First-principles data

| Crystal | Symmetry | Case | Functional | Result |
|---|---|---|---|---|
| MgCdZn4O6 | P3 | - | DFT (LDA) | average electron effective mass 0.16 m0 |
| MgZn4O5 | C2/m | point defect Ni_Zn (site 1 of 2), 1 in 12 | DFT (PBEsol) | net spin magnetisation per cell 2 μ_B; highest spin moment of any atom 1.514 μ_B |